DFT results

Calculations on Cd on the Ag site (Cd_Ag) in Y₂RuAgC (P4/mmm) (1 in 6) with DFT (r2SCAN) yield a density of electronic states g(E) within roughly 0.4 eV on either side of the Fermi level of 0.418 states/eV per atom.
With DFT (PBEsol), we obtain for Au on the Cu site (Au_Cu) in Ag₃Cu₂ (I4/mmm) (1 in 10) (remark: doubtful) a density of electronic states g(E) within roughly 0.4 eV on either side of the Fermi level of 0.252 states/eV per atom.